Calculated properties

DFT-r2SCAN predicts that Pd3 Se1 [Cmcm, No. 63] has a width of the hyperbolic region of 0.00 eV and an interband ε_2 averaged over 800–2500 nm of 39.

DFT-r2SCAN predicts that La2PdSn3 [Cm] has a width of the hyperbolic region of 0.00 eV and an interband ε_2 averaged over 800–2500 nm of 45.

DFT-r2SCAN predicts that Ga3 Mg1 Pd4 Y2 [P-4m2, No. 115] has a width of the hyperbolic region of 0.00 eV and an interband ε_2 averaged over 800–2500 nm of 37.

DFT-r2SCAN predicts that Al2 Cu3 Y1 [P6/mmm, No. 191] has a width of the hyperbolic region of 0.00 eV and an interband ε_2 averaged over 800–2500 nm of 28.

DFT-r2SCAN predicts that Pd2TaGa [P4/mmm] has a width of the hyperbolic region of 0.00 eV and an interband ε_2 averaged over 800–2500 nm of 28.

DFT-r2SCAN predicts that Ca2 Mg9 Sr1 [R-3m, No. 166] has a width of the hyperbolic region of 0.00 eV and an interband ε_2 averaged over 800–2500 nm of 40.

DFT-r2SCAN predicts that Cu3 Ga1 Sr1 [Imma, No. 74] has a width of the hyperbolic region of 0.00 eV and an interband ε_2 averaged over 800–2500 nm of 51.

r2SCAN+rVV10 predicts that Hf1 Nb1 S4 [P2/m, No. 10] has a width of the hyperbolic region of 0.59 eV and an interband ε_2 averaged over 800–2500 nm of 1.8.

DFT-r2SCAN predicts that Ti5Te [P-62m] has a width of the hyperbolic region of 0.00 eV and an interband ε_2 averaged over 800–2500 nm of 42.

DFT-r2SCAN predicts that Zr3IrGa3 [Cmcm] has a width of the hyperbolic region of 0.00 eV and an interband ε_2 averaged over 800–2500 nm of 38.

DFT-r2SCAN gives Pd12 Sb1 Sn3 [P4/mmm, No. 123] a width of the hyperbolic region of 0.00 eV and an interband ε_2 averaged over 800–2500 nm of 44.

DFT-r2SCAN gives Al8 La3 Sc1 [P3m1, No. 156] a width of the hyperbolic region of 0.00 eV and an interband ε_2 averaged over 800–2500 nm of 45.